Computed values

We ran MACE-MPA-0 (machine-learned potential) on Bi1 Ca2 P1 Sr1 (space group P4/mmm) and found that its energy of formation is -0.90 eV per atom.

We ran SevenNet-l3i5 (machine-learned potential) on Al1 Ce2 O6 Ru1 (space group P4/mmm) and found that its lowest optical phonon at the zone centre (negative if imaginary) is -151.0 cm⁻¹.

We ran MACE-MPA-0+D3(BJ) (machine-learned potential) on Cl2 I1 K3 (space group P6̄m2) and found that its lowest optical phonon at the zone centre (negative if imaginary) is 55.23 cm⁻¹.

When Mo1 O6 Tl2 (space group P3̄1m) is calculated with GGA-PBEsol, the hole mass (harmonic mean over directions) is 1.257 m_e, the shear modulus (Hill average) is 55.99 GPa, the Young's modulus (Hill average) is 150.7 GPa, the elastic constant C11 is 256.0 GPa and the elastic constant C12 is 135.4 GPa.

When O6 Pb2 Sn1 Ti1 (space group P4/mmm) is calculated with SevenNet-0+D3(BJ) (machine-learned potential), the lowest optical phonon at the zone centre (negative if imaginary) is -185.2 cm⁻¹.

We ran GGA-PBEsol on Al8 C3 N4 (space group R3̄m) (at 10 GPa) and found that its change in volume is -4.970 %.

We ran GFN1-xTB (tight binding) on C3 Ge1 Ti4 (space group P4̄3m) and found that its lowest optical phonon at the zone centre (negative if imaginary) is 86.47 cm⁻¹.

When a sheet of InGaSeTe (+1.2% biaxial strain in its plane) is calculated with DFT-LDA (remark: doubtful), the ionization potential is 5.24 eV.

When ordered Mg₀.₅Zn₀.₅O (space group Pmn2₁) is calculated with SevenNet-l3i5 (machine-learned potential), the shear modulus (Hill average) is 41.97 GPa and the Young's modulus (Hill average) is 112.9 GPa.

We ran rev-vdW-DF2 on Pt1 Se8 Sn3 (space group C2/m) and found that its hole mass (harmonic mean over directions) is 0.296 m_e.

When Ca1 Ni5 Sr1 Zn5 (space group Cmm2) (uniaxial strain ∥ [100]: +3%, transverse dimensions constant) is calculated with GGA-PBE, the mean distance to the nearest neighbour is 2.589 Å, the shortest distance from Zn to its first shell of neighbours is 2.471 Å and the longest distance from Zn to its first shell of neighbours is 2.740 Å.

When potassium metaniobate (space group P4mm) is calculated with HSE06@PBE, the calculated band gap is 3.49 eV.

We ran GGA-PBEsol on zinc-blende Sn₀.₅Ge₀.₅ and found that its density is 5.564 g/cm³, its mean distance to the nearest neighbour is 2.647 Å, its lattice constant a is 6.113 Å and its mean distance from the Sn site to its 4 nearest neighbours is 2.647 Å.

We ran optB88-vdW on ordered Cu₂Sb₀.₅As₀.₅ (space group P4mm) and found that its energy of formation is 0.11 eV per atom.

When ordered Mg₀.₇₅Cd₀.₂₅S (space group P4̄3m) ((111) in-plane biaxial strain of -4.5%) is calculated with GGA-PBEsol, the lowest optical phonon at the zone centre (negative if imaginary) is 65.95 cm⁻¹, the mean electronic relative permittivity is 4.640, the long-wavelength refractive index (mean over directions) is 2.154 and the birefringence (extraordinary less ordinary index) is 0.037.

When InAlP2 (space group P-4m2) (-0.5% uniaxial strain along [001]) is calculated with GGA-PBEsol, the lattice constant a is 4.015 Å, the lattice constant c is 5.636 Å, the density is 3.724 g/cm³, the mean distance to the nearest neighbour is 2.419 Å, the shortest distance from Al to its first shell of neighbours is 2.384 Å and the longest distance from Al to its first shell of neighbours is 2.384 Å.